Simulation summary

Formula; System; Method; Remark; C_Q(⁶⁷Zn) [MHz]; Electric field gradient asymmetry parameter
amorphous InGaZnO4 (cooled at 3 K/ps); "Zn atom (bonded to 4 O; 3.81 Å from the defect) at an O vacancy holding one H (charge +1; as H on metal; the missing O was bonded to 1 In and 2 Ga; nearest metals Ga at 1.5 Å, Ga at 2.0 Å, In at 2.5 Å, In at 3.2 Å and Ga at 3.6 Å)"; r2SCAN meta-GGA; "such values missed their lab check; a learned potential made the glass; includes a lasting rearrangement of the glass; the sign means little, as η is near 1"; 22.2; 0.92